Calculated properties

Crystal, Symmetry, Case, Functional, Remark, Ionization potential [eV]
monoclinic ordered Sc0.75Al0.25N, "C2/m, no. 12", "(010) face, 7.7 Å thick film", r²SCAN, -, 3.6
Mo3WP4Br4, -, atomically thin sheet, PBE, doubtful, 3.4
ZnP2, -, "(001) film, about 14 Å thick", PBEsol, -, 5.1
rhombohedral ordered Mg0.5Zn0.5Te, "R3m, no. 160", "(11-20) face, 6.6 Å thick film", PBEsol, -, 5.4
rock salt LiCl, -, "(110) face, 5.4 Å thick film", HSE06@PBE, -, 7.3
orthorhombic ordered Ga0.8Al0.2As, "Imm2, no. 44", "(100) face, 6.0 Å thick film", HSE06@PBE, -, 5.4
orthorhombic GaAl2Sb2As, "Imm2, no. 44", "(100) face, 8.6 Å thick film", r2SCAN+D3(BJ), -, 5.2
SnGe3S4Se4, -, atomically thin sheet, RPBE+D3, doubtful, 5.7
Sn3SSe5, -, "Bi incorporated on the Se sublattice (site 4 of 5) in a sheet, 1 out of 15", HSE06, doubtful, 5.5
BeZnSe2, P3m1, "(11-20) surface, 7.7 Å film", RPBE, -, 5.8
wurtzite AlP, "P6_3mc, no. 186", "(10-10) face, 6.7 Å thick film", r²SCAN, -, 6.0
trigonal TiSiC2, "P3m1, no. 156", "(11-20) face, 9.7 Å thick film", PBEsol, -, 4.3